Simulation summary

- Sr2CoPtO6 [I4/m], (100) surface, 5.2 Å film: HSE max. atomic spin moment m_s 2.235 μB